r2SCAN+rVV10 with HSE06 band edges run on TaRuSb(110) [F-43m]/BiSe2(100) [C2/m] finished: valence band offset Ev(TaRuSb) − Ev(BiSe2) = 0.281 eV, conduction band offset Ec(TaRuSb) − Ec(BiSe2) = 0.583 eV
r2SCAN+rVV10 with HSE06 band edges run on HfSiO4(101) [I41/amd]/ZnS(110) [F-43m] finished: valence band offset Ev(HfSiO4) − Ev(ZnS) = -1.92 eV, conduction band offset Ec(HfSiO4) − Ec(ZnS) = 1.97 eV
r2SCAN+rVV10 with HSE06 band edges run on BaTe(100) [Fm-3m]/SiO2(001) [P41212], lattice match 2 finished: valence band offset Ev(BaTe) − Ev(SiO2) = 3.34 eV, conduction band offset Ec(BaTe) − Ec(SiO2) = -2.18 eV
r2SCAN+rVV10 with HSE06 band edges run on YCuO2(11-22) [P63/mmc]/BaZrO3(100) [Pm-3m] finished: valence band offset Ev(YCuO2) − Ev(BaZrO3) = 0.580 eV, conduction band offset Ec(YCuO2) − Ec(BaZrO3) = -0.171 eV
r2SCAN+rVV10 with HSE06 band edges run on Sm2O2Te(101) [I4/mmm]/MoSe2(0001) [P63/mmc] (remark: 4f levels left out) finished: valence band offset Ev(Sm2O2Te) − Ev(MoSe2) = 0.446 eV, conduction band offset Ec(Sm2O2Te) − Ec(MoSe2) = 1.07 eV
r2SCAN+rVV10 with HSE06 band edges run on Pnma GdAlO3(100) on Pnma GeS(001) (remark: 4f levels left out) finished: valence band offset Ev(GdAlO3) − Ev(GeS) = -2.62 eV, conduction band offset Ec(GdAlO3) − Ec(GeS) = 2.53 eV
r2SCAN+rVV10 with HSE06 band edges run on I41/a HfGeO4(001) on Fm-3m LiCl(100) finished: valence band offset Ev(HfGeO4) − Ev(LiCl) = -0.352 eV, conduction band offset Ec(HfGeO4) − Ec(LiCl) = -2.00 eV
r2SCAN+rVV10 with HSE06 band edges run on InGaO3(11-20) [P63/mmc]/Rb2HgO2(001) [I4/mmm] finished: valence band offset Ev(InGaO3) − Ev(Rb2HgO2) = -0.143 eV, conduction band offset Ec(InGaO3) − Ec(Rb2HgO2) = -0.239 eV
r2SCAN+rVV10 with HSE06 band edges run on P4/nmm LaCuOSe(102) on Pm-3m SrTiO3(100) finished: valence band offset Ev(LaCuOSe) − Ev(SrTiO3) = 2.18 eV, conduction band offset Ec(LaCuOSe) − Ec(SrTiO3) = 1.47 eV
r2SCAN+rVV10 with HSE06 band edges run on PbTiO3(100) [Pm-3m]/Bi2SiO5(100) [Cmc21] finished: valence band offset Ev(PbTiO3) − Ev(Bi2SiO5) = 0.594 eV, conduction band offset Ec(PbTiO3) − Ec(Bi2SiO5) = -0.437 eV
r2SCAN+rVV10 with HSE06 band edges run on BaTiO3(100) [Amm2]/BaSnO3(110) [Pm-3m], lattice match 3 finished: valence band offset Ev(BaTiO3) − Ev(BaSnO3) = 0.348 eV, conduction band offset Ec(BaTiO3) − Ec(BaSnO3) = 1.28 eV
r2SCAN+rVV10 with HSE06 band edges run on MgTe2(110) [Pa-3]/AlAs(110) [F-43m] finished: valence band offset Ev(MgTe2) − Ev(AlAs) = 0.164 eV, conduction band offset Ec(MgTe2) − Ec(AlAs) = -0.0740 eV
r2SCAN+rVV10 with HSE06 band edges run on I-42d AgInS2(110) on Cmcm InI(111) finished: valence band offset Ev(AgInS2) − Ev(InI) = -0.817 eV, conduction band offset Ec(AgInS2) − Ec(InI) = -0.780 eV
r2SCAN+rVV10 with HSE06 band edges run on Pnma GdScO3(100) on Fm-3m NaCl(110) (remark: 4f levels left out) finished: valence band offset Ev(GdScO3) − Ev(NaCl) = 1.53 eV, conduction band offset Ec(GdScO3) − Ec(NaCl) = 1.13 eV
r2SCAN+rVV10 with HSE06 band edges run on ScNbO4(110) [P2/c]/RbO(001) [Immm], lattice match 2 finished: valence band offset Ev(ScNbO4) − Ev(RbO) = -3.88 eV, conduction band offset Ec(ScNbO4) − Ec(RbO) = -2.24 eV
r2SCAN+rVV10 with HSE06 band edges run on I41/amd BaCu2O2(001) on Amm2 BaTiO3(100) finished: valence band offset Ev(BaCu2O2) − Ev(BaTiO3) = 1.10 eV, conduction band offset Ec(BaCu2O2) − Ec(BaTiO3) = 0.168 eV